Simulation summary

Crystal; Case; Functional; Remark; Result
α-cristobalite SiO2(101) with 4.9 single silanols per nm²; "reaction O-Hf(C5H5)(NMe2)2* + N2H4 → O-Hf(C5H5)(NMe2)(NHNH2)* + HNMe2 (co-reactant's ligand exchange; following O-H* + HfCp(NMe2)3 → O-Hf(C5H5)(NMe2)2* + HNMe2; the grafted Hf is bonded to one O of the surface), 1.63 nm² cell"; RPBE//r²SCAN+rVV10; "r2SCAN+rVV10 missed its lab check on barriers; a lower path may exist"; "ΔE‡ (from the adsorbed state) 1.55 eV; ETS − E(separated reactants) 1.23 eV; reverse barrier from the adsorbed products 0.92 eV"
H-terminated Ge(100)-(2×1) (one H per dimer atom); etch step (*Ge)2(*GeH)GeH + HF(g) → (*Ge)2GeHF + *GeH2 (HF breaking the Ge-Ge dimer bond), 1.28 nm² cell; HSE06-D3(BJ)//r²SCAN+rVV10; r2SCAN+rVV10 missed its lab check on barriers; barrier height ΔE‡ above the adsorbed pre-reaction complex 1.50 eV